ionization equilibrium [Mn(OH)2(H2O)4]⁺ ⇌ H⁺ + [Mn(OH)3(H2O)3] in aqueous media
functional: r2SCAN-D4/SMD//B3LYP-D4 with 12 explicit outer waters
remark: the same calculation in ωB97M-V/SMD missed its lab check; the method's mean absolute error on like measurements is 2.6 log units
pKa at 25 °C: 4.0

aqueous-phase deprotonation step [TiO(C3H2O4)(H2O)3] → [Ti(C3H2O4)(OH)3(H2O)]⁻ + H⁺, ligand, in any protonation state: malonate
functional: ωB97M-V/C-PCM//B3LYP-D4 with no outer waters and a literature proton hydration energy
remark: the same calculation in ωB97M-V/SMD missed its lab check
pKa at 25 °C: -2.1

aqueous-phase deprotonation step [Hf(OH)4(H2O)2] → [Hf(OH)5(H2O)]⁻ + H⁺
functional: r2SCAN-D4/SMD//B3LYP-D4 with no outer waters and a literature proton hydration energy
remark: the same calculation in ωB97M-V/SMD missed its lab check; the method's mean absolute error on like measurements is 4.0 log units
pKa at 25 °C: 9.6

the aqueous equilibrium [Ni(C2H8N2)(H2O)4]²⁺ ⇌ [Ni(C2H8N2)(OH)(H2O)3]⁺ + H⁺, ligand, in any protonation state: ethylenediamine
functional: PBE0-D3(BJ)/SMD//B3LYP-D4 with 12 explicit outer waters
remark: the same calculation in ωB97M-V/SMD missed its lab check; the method's mean absolute error on like measurements is 2.2 log units
pKa at 25 °C: 7.0

reaction [VF5(OH)]⁻(aq) ⇌ [VOF5]²⁻(aq) + H⁺(aq)
functional: DLPNO-CCSD(T)/CBS//B3LYP-D4 plus ωB97M-V/SMD solvation with no outer waters and a literature proton hydration energy
remark: the same calculation in ωB97M-V/SMD missed its lab check; the method's mean absolute error on like measurements is 4.4 log units; a large T1 diagnostic
pKa at 25 °C: -18.9

the aqueous equilibrium [Ti(C2H4NO2)(OH)3(H2O)] ⇌ [TiO(C2H4NO2)(OH)2(H2O)]⁻ + H⁺, ligand, in any protonation state: glycinate
functional: PBE0-D3(BJ)/SMD//B3LYP-D4 with 12 explicit outer waters
remark: the same calculation in ωB97M-V/SMD missed its lab check; the method's mean absolute error on like measurements is 2.2 log units
pKa at 25 °C: 7.0

ionization equilibrium [MnCl(H2O)5]⁺ ⇌ H⁺ + [MnCl(OH)(H2O)4] in aqueous media
functional: LC-ωPBE-D3(BJ)/SMD//B3LYP-D4 with no outer waters and a literature proton hydration energy
remark: the same calculation in ωB97M-V/SMD missed its lab check; the method's mean absolute error on like measurements is 4.1 log units; a structure keeps a stray imaginary mode
pKa at 25 °C: 16.2

the aqueous equilibrium [Ru(OH)4(H2O)2] ⇌ [Ru(OH)5(H2O)]⁻ + H⁺
functional: LC-ωPBE-D3(BJ)/SMD//B3LYP-D4 with no outer waters and a literature proton hydration energy
remark: the same calculation in ωB97M-V/SMD missed its lab check; the method's mean absolute error on like measurements is 4.1 log units
pKa at 25 °C: 9.2

[YCl(H2O)7]²⁺(aq) ⇌ [YCl(OH)(H2O)6]⁺(aq) + H⁺(aq)
functional: ωB97M-V/SMD//B3LYP-D4 with 12 explicit outer waters plus a DLPNO-CCSD(T) correction found without them
remark: the same calculation in ωB97M-V/SMD missed its lab check; the method's mean absolute error on like measurements is 1.9 log units; a species may have a lower form
pKa at 25 °C: 9.5

ionization equilibrium [Ti(OH)3(H2O)3]⁺ ⇌ H⁺ + [Ti(OH)4(H2O)2] in aqueous media
functional: r2SCAN-D4/SMD//B3LYP-D4 with no outer waters and a literature proton hydration energy
remark: the same calculation in ωB97M-V/SMD missed its lab check; the method's mean absolute error on like measurements is 4.0 log units
pKa at 25 °C: 3.6

the aqueous equilibrium [Co(C2H3O2)(H2O)5]⁺ ⇌ [Co(C2H3O2)(OH)(H2O)4] + H⁺, ligand, in any protonation state: acetate
functional: ωB97M-V/SMD//B3LYP-D4 with 12 explicit outer waters
remark: this method missed its lab check; the method's mean absolute error on like measurements is 1.6 log units
pKa at 25 °C: 8.9
standard Gibbs energy of reaction at 25 °C: 51.0 kJ/mol

the aqueous equilibrium [Mg(HO2)(H2O)5]⁺ ⇌ [Mg(HO2)(OH)(H2O)3] + H2O + H⁺, ligand, in any protonation state: peroxide
functional: ωB97M-V/SMD//B3LYP-D4 with no outer waters and a literature proton hydration energy
remark: this method missed its lab check; the method's mean absolute error on like measurements is 4.1 log units
pKa at 25 °C: 12.0
standard Gibbs energy of reaction at 25 °C: 68.8 kJ/mol